DFT results

Sc2MgIn3 [Cmmm] by DFT-r2SCAN => real permittivity ε′ at 633 nm 2.4, optical dielectric constant (imaginary part, 633 nm) 24
Ba2MgSn3 [Cm, no. 8] by DFT-r2SCAN => plasma frequency 0.98 eV, Fermi-surface rms average of v_F 3.49 ×10⁵ m/s, ρλ 191 ×10⁻¹⁶ Ω m², ω_p,min 0.67 eV, ω_p,max 1.28 eV, resistivity–mean free path product along the best axis 123 ×10⁻¹⁶ Ω m²